Simulation summary

Q: What does RPBE//r2SCAN+rVV10 give for the reaction MoO2Cl2 → MoO2Cl* + Cl* (dissociative adsorption) on Ru(0001)-(2×2)-O surface (0.25 ML, hcp sites) (1.01 nm² cell) (remark: not checked against measurements)?
A: The reaction energy from separated reactants to product is -0.05 eV and the E(product, best site found) − E(separated reactants) is -0.41 eV.

Task: estimate the r2SCAN+rVV10 result for the reaction [C6H6N]* + Hf(MeCp)2Me(OMe) → Me* + [C6H6N]Hf(MeCp)2(OMe) (Hf(MeCp)2Me(OMe) = methoxo(methyl)bis(methylcyclopentadienyl)hafnium) at a full inhibitor layer of aniline (bound by aniline → C6H6N* + ½ H2; 5.4 per nm²), less one molecule per cell, on clean (111) surface of copper (1.48 nm² cell) (remark: not checked against measurements; a surface atom is drawn up, over an unknown barrier).
Answer: final-state energy with products adsorbed, relative to reactants at infinite separation 1.12 eV